Calculated properties

SOGGA11 predicts that Pt16ZrBi [C2/m] has a density of states within about 0.4 eV of the Fermi level of 0.906 states/eV per atom.